perovskite-phase KTaO$_{3}$ with Nb occupying 6 of the Ta sites in 8 formula units, 1 SQS cell, stress = 0; DFT (PBEsol) (remark: not checked against measurements); E$_{form}$ from 0.25 perovskite-type KTaO$_{3}$ and 0.75 perovskite-type KNbO$_{3}$: 4.6 meV per formula unit